Computed values

* Ti3Ir3GeSi2 in P-6, -1% biaxial strain in the (0001) plane: PET-OMAD-S (machine-learned potential) elastic strain energy 3.427 meV per atom, average of the two in-plane principal stresses (tension taken as positive) -3.878 GPa
* GeY₂S₄ in I4̄m2, +2.25% uniaxial strain along [001]: GGA-PBE average volume per atom 24 Å^3/atom
* Cs₂FBr in Fm3̄m: GGA-PBEsol min. optical phonon freq. at Γ (imag. as negative) -57.23 cm⁻¹, direction-averaged optical dielectric constant 2.874, direction-averaged n(0) 1.695, birefringence Δn (ne − no) 0.000
* Cu2NiPbS4 in I-4, -0.8% uniaxial strain along [001]: GGA-PBEsol average volume per atom 19 Å^3/atom
* SrZrO₃ in Pnma, -1.5% uniaxial strain along [010]: GGA-PBEsol me* 0.67 m_0
* LiBiO3 in R-3c, -1% biaxial strain in the (0001) plane: GGA-PBE theoretical E_gap 0.6 eV; vs experiment: unstrained LiBiO3 (Pccn): optical gap = 1.7 eV (diffuse reflectance)
* YSc₂GaN₄ in I4/mmm: PET-OMAD-S (machine-learned potential) (remark: without LO-TO splitting) highest Γ-point phonon frequency 522 cm⁻¹
* Pt₃NiSi₄ in Pm, +1% biaxial strain in the (010) plane: PET-OMat-S (machine-learned potential) average volume per atom 15 Å^3/atom